Computed values

ordered Ni<sub>3</sub>Sb<sub>0.8</sub>As<sub>0.2</sub> [P4/mmm] by r2SCAN -> average QTAIM charge of Ni -0.07 e, average QTAIM charge of Sb 0.31 e, average QTAIM charge of As -0.20 e